crystal, space group, case, theory, remark, result
rhombohedral Sr4MgIn3, "R-3m, #166", -, vdW-DF-C09, -, mean density of states in a window of roughly ±0.4 eV centred on E_F 0.622 states/eV per atom
hexagonal PdPtSn, "P-62m, #189", -, r2SCAN+rVV10, doubtful, mean density of states in a window of roughly ±0.4 eV centred on E_F 0.271 states/eV per atom
Hf2NbGe, P4/mmm, "neutral Ge-on-Hf antisite, 32-atom cell", r2SCAN-L, -, mean density of states in a window of roughly ±0.4 eV centred on E_F 0.788 states/eV per atom
orthorhombic Ca2PtPdSn4, "Amm2, #38", "Pd-site Au, 1/4 substitution", vdW-DF3-opt1, -, mean density of states in a window of roughly ±0.4 eV centred on E_F 0.349 states/eV per atom
monoclinic AgSnSiSe4, "C2, #5", -, r²SCAN, -, mean density of states in a window of roughly ±0.4 eV centred on E_F 0.360 states/eV per atom
trigonal ScAuGa, "P31m, #157", "Au-site Ni (next to 6 Ga and 3 Sc), 1/9 substitution", r²SCAN, -, mean density of states in a window of roughly ±0.4 eV centred on E_F 0.299 states/eV per atom
tetragonal MnPd14Au, "P4/mmm, #123", -, r²SCAN, -, mean density of states in a window of roughly ±0.4 eV centred on E_F 1.181 states/eV per atom; spin polarisation near the Fermi level -22.22 %; highest spin moment of any atom 4.322 μ_B
tetragonal Ti4CoPd, "P4/mmm, #123", "neutral missing Co atom, calculated in a cell of 24 atoms", GGA-PBEsol, -, mean density of states in a window of roughly ±0.4 eV centred on E_F 0.916 states/eV per atom; spin polarisation near the Fermi level -0.27 %; net μ_spin per cell 0.356 μ_B; highest spin moment of any atom 0.270 μ_B
orthorhombic Zr5GaCdIn, "Ima2, #46", -, r²SCAN, -, mean density of states in a window of roughly ±0.4 eV centred on E_F 1.088 states/eV per atom; ΔH_mix relative to Zr5GaCd2 (I4/mcm) and Zr5GaIn2 (I4/mcm) -1.055 meV/atom
MnAl10Au2, P1, close pair, GGA-PBEsol, -, mean density of states in a window of roughly ±0.4 eV centred on E_F 0.466 states/eV per atom; spin polarisation near the Fermi level -7.12 %; net μ_spin per cell 0.710 μ_B; highest spin moment of any atom 0.699 μ_B; pair interaction energy (negative = attractive) 0.153 eV
trigonal Y4ZrSi3, "P-31m, #162", "Zr-site vanadium, 1/4 substitution", DFT-LDA, -, mean density of states in a window of roughly ±0.4 eV centred on E_F 0.782 states/eV per atom; spin polarisation near the Fermi level -3.63 %; net μ_spin per cell 1.218 μ_B; highest spin moment of any atom 1.305 μ_B
V5BGe3, P63/mcm, "Ga substituting for B, 1 in 4", DFT-LDA, -, mean density of states in a window of roughly ±0.4 eV centred on E_F 0.781 states/eV per atom
trigonal LiSr3Ru2O9, "P-3, #147", -, GGA-PBEsol, -, mean density of states in a window of roughly ±0.4 eV centred on E_F 0.562 states/eV per atom
orthorhombic Sr2MgCu3As4, "C222, #21", "Cu-site Au (5-fold site), 1/9 substitution", HSE, -, mean density of states in a window of roughly ±0.4 eV centred on E_F 0.101 states/eV per atom
Hf3VC4, Pm-3m, "neutral V vacancy, 32-atom cell", BEEF-vdW, -, mean density of states in a window of roughly ±0.4 eV centred on E_F 0.278 states/eV per atom
Ta2Sn3Se10, P-1, "In substituting for Sn (site 1 of 2), 1 in 6", HSE06+D3(BJ), -, mean density of states in a window of roughly ±0.4 eV centred on E_F 0.177 states/eV per atom
CdSe, Fm-3m, "Sn substituting for Se, 1 in 16", GGA-PBEsol, "doubtful: the average over energy may be far from the value at the Fermi level itself, and can even change the other way", mean density of states in a window of roughly ±0.4 eV centred on E_F 0.276 states/eV per atom
G-phase Ti6Co7Al16, -, "neutral Co-on-Ti antisite defect, calculated in a cell of 29 atoms", GGA-PBEsol, -, mean density of states in a window of roughly ±0.4 eV centred on E_F 0.548 states/eV per atom
WCr4Ga, F-43m, "Pb substituting for Ga, 1 in 4", HSE, -, mean density of states in a window of roughly ±0.4 eV centred on E_F 0.436 states/eV per atom
tetragonal Au2CuIn2Sn, "P-4m2, #115", "In-site Cd (4-fold site), 1/8 substitution", r²SCAN, -, mean density of states in a window of roughly ±0.4 eV centred on E_F 0.353 states/eV per atom
tetragonal Mg9In4, "I4/m, #87", -, DFT-LDA, -, mean density of states in a window of roughly ±0.4 eV centred on E_F 0.382 states/eV per atom
hexagonal MgIrP, "P-62m, #189", "P-site As (next to 3 Ir and 6 Mg), 11.1% As-doped", SCAN, -, mean density of states in a window of roughly ±0.4 eV centred on E_F 0.230 states/eV per atom
Au6Cu, P4/mmm, "neutral C interstitial, 28-atom cell", GGA-PBEsol, -, mean density of states in a window of roughly ±0.4 eV centred on E_F 0.291 states/eV per atom
hexagonal copper germanide, "P63/mmc, #194", -, MS2, -, mean density of states in a window of roughly ±0.4 eV centred on E_F 0.270 states/eV per atom
Sr2AuZn3, Fmmm, "Cd substituting for Zn (site 2 of 2), 1 in 18", r2SCAN+D3(BJ)-ATM, -, mean density of states in a window of roughly ±0.4 eV centred on E_F 0.589 states/eV per atom
hexagonal TaNb2MoS8, "P-6m2, #187", "neutral native Nb interstitial, calculated in a cell of 48 atoms", rev-vdW-DF2, -, mean density of states in a window of roughly ±0.4 eV centred on E_F 0.370 states/eV per atom; net μ_spin per cell 0.003 μ_B; highest spin moment of any atom 0.000 μ_B
monoclinic Hf3TiSe6Te2, "P2/m, #10", "Se-site I (next to 3 Hf), 1/24 substitution", rev-vdW-DF2, -, mean density of states in a window of roughly ±0.4 eV centred on E_F 0.361 states/eV per atom
L10 AuCu, -, "Cu-site Co, 1/16 substitution", DFT-LDA, -, mean density of states in a window of roughly ±0.4 eV centred on E_F 0.384 states/eV per atom; net μ_spin per cell 1.553 μ_B; highest spin moment of any atom 1.557 μ_B
monoclinic SrLa2InN, "P2/m, #10", "In-site Ga, 1/6 substitution", HISS, -, mean density of states in a window of roughly ±0.4 eV centred on E_F 0.331 states/eV per atom
cubic TiW2, "Fd-3m, #227", "neutral Ti-on-W antisite defect, calculated in a cell of 24 atoms", DFT-LDA, -, mean density of states in a window of roughly ±0.4 eV centred on E_F 0.640 states/eV per atom
cubic TaPtCuZn, "F-43m, #216", -, GGA-PBEsol, -, mean density of states in a window of roughly ±0.4 eV centred on E_F 0.393 states/eV per atom
tetragonal La2Au3Al4Ge, "P-4m2, #115", -, BEEF-vdW, -, mean density of states in a window of roughly ±0.4 eV centred on E_F 0.425 states/eV per atom